Simulation summary

When Cd₂I₃Br in Pm, #6 is calculated with rVV10 (remark: doubtful: it relaxed to a cell whose proportions differ from the given one's by over 8%), the direction-averaged hole mass mh (harmonic mean) is 0.780 m_e, the polycrystalline shear modulus in the Voigt-Reuss-Hill approximation is 8.87 GPa, the Hill-averaged Young's modulus is 23.23 GPa, the maximum zone-centre vibrational frequency of the computational cell is 148.7 cm⁻¹, the excess enthalpy over a mechanical mixture of R3̄m CdBr₂ and R3̄m CdI₂ is 7.267 meV per atom and the Hill-averaged Poisson ratio is 0.309.